Calculated properties

r²SCAN+DMFT at 600 K with a fixed double counting, paramagnetic predicts that Nb₄MnFeGe (P2/m) (double counting: fixed, bands: r2scan, kelvin: 600) has a paramagnet's gap by DMFT of 0.0 eV, a paramagnet's largest lasting local moment along one axis by DMFT of 1.10 μB and a largest instantaneous local moment along one axis by DMFT of 2.28 μB.